DFT results

Q: What does r2SCAN+rVV10 give for the etch step *RuO2 + *Cl → RuO2Cl(g) (the Ru is an adatom, and takes Cl from the terrace) on Cl-covered Ru(0001) (1.0 Cl atoms per nm² on the terrace) (1.01 nm² surface cell) (remark: a structure isn't fully relaxed)?
A: The transition-state Bader charge of the reacting Cl atom is -0.52 e.

Q: What does r2SCAN+rVV10 give for the reaction MoCl5 → MoCl4* + Cl* at a full inhibitor layer of 1,3-dimethylimidazol-2-ylidene (bound by IMe → C5H7N2* + ½ H2; 2.6 per nm²), less one molecule per cell, on clean Mo(110) (1.54 nm² supercell)?
A: The transition-state Bader charge of the reacting Cl atom is -0.64 e.

Task: estimate the r2SCAN+rVV10 result for the ligand transfer Cl* + Hhfac → hfac* + HCl, which hands hfac to a top Mg atom (originally bonded to 5 Cl) on MgCl$_{2}$ (10$\bar{1}$4) surface (1.56 nm² surface cell) (remark: the saddle may be that of another motion).
Answer: transition-state Bader charge of the reacting Cl atom -0.33 e, transition-state Bader charge of the reacting H atom 0.34 e and transition-state Bader charge of the reacting O atom -1.27 e

Task: estimate the r2SCAN+rVV10 result for the etch step *ReO3 + *Cl → ReO3Cl(g) (the Re is an adatom, and takes Cl from the terrace) on Re(0001) with 3.8 Cl per nm² on its terrace (1.05 nm² cell) (remark: other bonds change too).
Answer: transition-state Bader charge of the reacting Cl atom -0.56 e

Task: estimate the r2SCAN+rVV10 result for the etch step *PtCl + *Cl → PtCl2(g) (the Pt is an adatom, and takes Cl from the terrace) on Cl-covered Pt(111) (3.7 Cl atoms per nm² on the terrace) (1.07 nm² surface cell) (remark: its electronic state is in doubt; the saddle may be that of another motion).
Answer: transition-state Bader charge of the reacting Cl atom -0.37 e

Q: What does r2SCAN+rVV10 give for the etch step *Au + *Cl → AuCl(g) (the Au is an adatom, and takes Cl from the terrace) on Cl-covered Au(111) (0.9 Cl atoms per nm² on the terrace) (1.16 nm² surface cell)?
A: The transition-state Bader charge of the reacting Cl atom is -0.46 e.

Q: What does r2SCAN+rVV10 give for the etch step *Ni + *Cl → NiCl(g) (the Ni is an adatom, and takes Cl from the terrace) on NiAl(110) with 1.1 Cl per nm² on its terrace (0.92 nm² cell)?
A: The transition-state Bader charge of the reacting Cl atom is -0.76 e.

Task: estimate the r2SCAN+rVV10 result for the etch step *NbO + *Cl → NbOCl(g) (the Nb is an adatom, and takes Cl from the terrace) on Cl-covered Nb(110) (3.3 Cl atoms per nm² on the terrace) (1.23 nm² surface cell).
Answer: transition-state Bader charge of the reacting Cl atom -0.74 e